First-principles data

Compound & System & Theory & Remark & Enthalpy at 298 K relative to the separated reactants [kJ/mol] \\
\hline
an intermediate of the gas-phase ligand exchange SnCl2 + SiF4 → SnClF + SiClF3 & singlet, with both the old and the new bonds & PW6B95-D3(BJ)//ωB97X-D3(BJ) & not checked against measurements & 48.2 \\